First-principles data

| Compound | Space group | Case | Functional | Result | experimental value |
|---|---|---|---|---|---|
| Sn$_{3}$TlRb$_{2}$I$_{9}$ | P4/mmm | - | optB86b-vdW | calculated E$_{g}$ (direct) 0.23 eV | - |
| SrZn4O5 | Amm2 | temperature: 300, carriers: electrons, doping: 19 | r2SCAN's bands with HSE06's correction to the gap (without spin-orbit coupling) | calculated E$_{g}$ of the input bands 3.04 eV | - |
| LiGeS | P-3m1 | - | hybrid DFT (HSE06) | net magnetization 0.0 Bohr magnetons per atom | - |
| ordered Zr$_{0.25}$Ti$_{0.75}$H | Cmmm | - | DFT (PBEsol) | calculated electronic band gap 0.0 eV | - |
| Tl$_{2}$Ba | Imma | - | DFT (r2SCAN) | decomposition energy (negative if stable) 12 meV per atom | - |
| HfAgTlTe$_{3}$ | Cmc2$_{1}$ | - | DFT (r2SCAN) | calculated density 7.98 g/cm³; atomisation energy per atom 3.62 eV/atom | - |
| Mo$_{2}$B | I4/m | - | DFT (r2SCAN) | net magnetization 0.0 Bohr magnetons per atom | - |
| β-Zn$_{2}$P$_{2}$O$_{7}$ | C2/m | - | DFT (r2SCAN) | ΔH$_{f}$ -2.2 eV/atom | Zn2P2O7 (C2/c): formation enthalpy = -600 kcal/mol, or -2.365 eV/atom (single crystal, 298.15 K) |
| PdZrRb$_{2}$As$_{2}$ | P-4m2 | - | r2SCAN+rVV10 | calculated density 5.35 g/cm³; decomposition energy (negative if stable) -7 meV per atom; atomisation energy per atom 3.85 eV/atom | - |
| La$_{9}$Ba$_{3}$AsSe$_{15}$ | R3 | - | r2SCAN+rVV10 | static dielectric constant 20 | - |
| GaCsF$_{3}$ | P-3m1 | - | hybrid DFT (HSE06) | calculated E$_{g}$ (direct) 6.42 eV | - |
| WMn2B4 | Immm | - | DFT (r2SCAN) | current spin polarization -16 %; minimum directional plasma frequency 4.21 eV; maximum directional plasma frequency ω$_{p}$,max 4.83 eV; resistivity–MFP product 11.9 10⁻¹⁶ Ω m²; best-axis ρλ product 10.5 10⁻¹⁶ Ω m²; ρ$_{0λ}$ along the worst transport axis 14.6 10⁻¹⁶ Ω m² | - |